Computed values

crystal	space group	system	functional	remark	specific surface energy [J/m^2]
(100)-oriented BaRhIrSn2 surface	I-4m2	4.4 Å thin film	PBEsol	-	0.99
(010)-oriented thallium triiodide surface	Pnma	9.3 Å thin film	SevenNet-l3i5 (machine-learned potential)	-	0.02
(100)-oriented ordered Mg0.5Zn0.5O surface	Pmmn	6.0 Å thin film	PBEsol	-	1.87
(100)-oriented GaAl4N2P3 surface	I-4m2	3.6 Å thin film	MACE-MPA-0+D3(BJ) (machine-learned potential)	-	1.08
(110)-oriented LaN2 surface	Fm-3m	4.1 Å thin film	r2SCAN	-	-1.90
(100)-oriented cadmium diarsenide surface	P2_1/c	9.6 Å thin film	PET-MAD-S 1.6 (machine-learned potential)	-	0.35
Ta8Ru	I4/mmm	(110) surface, 6.9 Å film	r2SCAN	-	2.81
(110)-oriented ordered TiTa0.5Nb0.5C2 surface	P4mm	4.4 Å thin film	HSE06	doubtful: it includes the strain energy of another functional's geometry	1.95
Ca3SeC3	P-6m2	(11-20) surface, 4.0 Å film	HSE06	-	0.62
(010)-oriented BaMg5Pt2 surface	Immm	12.2 Å thin film	r2SCAN	-	0.76
wurtzite InN	P63mc	(10-10) surface, 12.3 Å film	PBEsol	-	1.36
(110)-oriented Hf5MoRu4 surface	P4/mmm	9.1 Å thin film	r2SCAN+D3(BJ)-ATM	doubtful: it includes the strain energy of another functional's geometry	2.76
(100)-oriented Mn2Fe3Ni2 surface	C2/m	4.9 Å thin film	r2SCAN	not the ground state; doubtful: it includes the strain energy of another functional's geometry	2.06
(100)-oriented ordered Mg0.4Cd0.6Te surface	Imm2	9.2 Å thin film	HISS	doubtful: it includes the strain energy of another functional's geometry	0.31
(10-11)-oriented SrAg2Te2 surface	P-3m1	7.1 Å thin film	HSE06	-	0.19
(010)-oriented Ca3Al2Si2 surface	Immm	8.9 Å thin film	LDA	doubtful: it includes the strain energy of another functional's geometry	1.03
SrAl	P63/mmc	(10-10) surface, 11.6 Å film	PBEsol	-	0.83
(001)-oriented NiCuAl surface	Cmcm	7.6 Å thin film	PET-OMat-S (machine-learned potential)	-	1.80
(110)-oriented Pd2Au6Al surface	C2/m	11.6 Å thin film	PET-OMat-S (machine-learned potential)	-	1.04
(010)-oriented RuIrCo4 surface	Amm2	7.8 Å thin film	r2SCAN	doubtful: it includes the strain energy of another functional's geometry	2.59
(100)-oriented Nb5In2 surface	C2/m	9.9 Å thin film	PBEsol	-	2.08
(010)-oriented AgGeSiP3 surface	Cm	5.6 Å thin film	r2SCAN	-	0.74
(111)-oriented L12 Pt3In surface	Pm-3m	9.2 Å thin film	PBEsol	-	1.54
CdHg2SeTe2	Cmc21	(100) surface, 20.2 Å film	HISS+SOC	doubtful: it includes the strain energy of another functional's geometry	0.14
(110)-oriented Pt2Pd surface	I4/mmm	7.8 Å thin film	r2SCAN	-	1.94
(110)-oriented Nb2VMo surface	Fm-3m	11.2 Å thin film	r2SCAN	-	2.50
(100)-oriented Hf2PdCu2 surface	P4/mbm	10.2 Å thin film	HSE06	doubtful: it includes the strain energy of another functional's geometry	1.80
(110)-oriented RuRh2Ga3 surface	P4/mmm	8.5 Å thin film	PET-MAD-S 1.6 (machine-learned potential)	-	1.70
(11-20)-oriented ZnWN2 surface	P6_3/mmc	4.3 Å thin film	PBEsol	-	2.72
Mn2Ga5	P4/mbm	(100) surface, 8.7 Å film	r2SCAN+rVV10	doubtful: it includes the strain energy of another functional's geometry	1.28
(10-10)-oriented Li3TbBi2 surface	P-3m1	8.0 Å thin film	PBEsol	-	0.90
(10-11)-oriented Au2AgSn4 surface	R-3m	7.8 Å thin film	LDA	doubtful: it includes the strain energy of another functional's geometry	0.71